Q: What does HSE06 hybrid DFT give for MnCoB2 (space group Pmc21) (remark: doubtful: it relaxed to a cell whose proportions differ from the given one's by over 8%)?
A: The near-Fermi-level density of states (DOS, window half-width ≈ 0.2 eV) is 0.219 states/eV per atom, the spin polarisation near the Fermi level is 14.52 % and the maximum spin magnetic moment on a single atom is 3.460 μ_B.

Q: What does WC give for Pt4CuAl5 (space group P4/mmm)?
A: The near-Fermi-level density of states (DOS, window half-width ≈ 0.2 eV) is 0.292 states/eV per atom.

Q: What does TASK give for NbSn2Te6 (space group C2/m)?
A: The near-Fermi-level density of states (DOS, window half-width ≈ 0.2 eV) is 0.561 states/eV per atom.

Task: estimate the MS1 result for SnGe5Pb2 (space group Pmm2) (ε_[001] = -1.5%, uniaxial).
Answer: near-Fermi-level density of states (DOS, window half-width ≈ 0.2 eV) 0.128 states/eV per atom

Q: What does OFR2 give for Sc2GeN (space group P63/mmc)?
A: The near-Fermi-level density of states (DOS, window half-width ≈ 0.2 eV) is 0.284 states/eV per atom.

Q: What does r2SCAN+D3(BJ)+SOC give for Sr2IrPt3In4 (space group P-4m2) (under 1.5 GPa)?
A: The near-Fermi-level density of states (DOS, window half-width ≈ 0.2 eV) is 0.459 states/eV per atom.

Q: What does vdW-DF-cx give for Zr2MoSi2 (space group P4/mbm) ([110], [001] shear strain component = +5.4%)?
A: The near-Fermi-level density of states (DOS, window half-width ≈ 0.2 eV) is 0.378 states/eV per atom.

Q: What does DFT (PBEsol) give for Al4BN4As (space group R3m) (at 1 GPa)?
A: The near-Fermi-level density of states (DOS, window half-width ≈ 0.2 eV) is 0.081 states/eV per atom.